* CsLuO₂ (P6₃/mmc): PBEsol calculated smallest direct gap 2.817 eV
* BaGaBi (P3m1): r2SCAN bulk modulus 35 GPa
* Si₂CSn (Fmm2): PBEsol bulk modulus 92 GPa
* BaSrAg₂SbAs (C2/m): r2SCAN+SOC calculated band gap 0.25 eV
* Ca₂CuNi₂ (Immm): TM calculated band gap 0.00 eV
* Li₂CdI₄ (P4̄2m), biaxially strained by +2.4% in the (001) plane: SevenNet-0 (machine-learned potential) energy relative to the unstrained cell 1.198 meV/atom, mean in-plane stress, positive in tension 0.220 GPa
* B5P3Sb2 (R3m), +3% biaxial strain in the (0001) plane: r2SCAN (remark: without LO-TO splitting) top optical phonon 783 cm⁻¹
* MgTlO₆Br (P312): MACE-MPA-0 (machine-learned potential) lowest optical phonon at the zone centre (negative if imaginary) 91.39 cm⁻¹
* HgAl₂Te₄ (I4̄): PBEsol calculated smallest direct gap 1.162 eV
* ThSeF₂ (Pmmn), lattice parameters set to ThSF₂ values: HSE06 calculated band gap 3.43 eV
* ScTiZn₄Al₂ (P4/mmm): HSE06 net moment 0.13 μB per atom
* Hf2Pd3Ag (P4mm), -0.5% uniaxial strain along [001]: PBEsol (remark: without LO-TO splitting) top optical phonon 190 cm⁻¹